Computed values

At the r2SCAN level, an O atom (bonded to 2 In and 1 Ga; 2.92 Å from the defect) at an O vacancy holding one H (charge -1; as H on metal; the missing O was bonded to 2 Ga and 2 Zn; nearest metals Ga at 1.8 Å, Zn at 2.5 Å, Ga at 2.9 Å, In at 3.3 Å and Zn at 3.5 Å) in underdense amorphous InGaZnO₄ of density 5.24 g/cm³ (remark: such values missed their lab check; a learned potential made the glass; it may ionize in a larger cell; metals trap two of the electrons, and in HSE06 such forms are almost never as stable as charge +1; includes a lasting rearrangement of the glass; the sign means little, as η is near 1) shows a ¹⁷O quadrupolar coupling constant C_Q of -3.73 MHz and an asymmetry parameter of the nuclear quadrupole interaction of 0.93.